Computed values

We ran PBEsol on HfTiO4 (C2/m) (-1.2% biaxial strain in the (001) plane) and found that its longest distance from Hf to its first shell of neighbours is 2.139 Å and its strain normal to the (001) plane is 1.236 %. We ran PBEsol on HfZrO4 (HZO) (P2_1/m, no. 11) (+1% biaxial strain in the (001) plane) and found that its longest distance from Hf to its first shell of neighbours is 2.065 Å and its strain normal to the (001) plane is -0.775 %. We ran PBE on HfO2 (hafnium oxide) (Pca2_1, no. 29) (-2.4% biaxial strain in the (001) plane) and found that its longest distance from Hf to its first shell of neighbours is 2.217 Å and its strain normal to the (001) plane is 1.517 %.